Simulation summary

At the DFT-PBEsol level, Co7Fe (space group P-6m2) shows a formation energy of 0.0 eV/atom.

According to DFT-PBEsol, PtIrLaSi2 (space group P4/nmm) (remark: without LO-TO splitting) has a highest zone-center phonon frequency of 418 cm-1.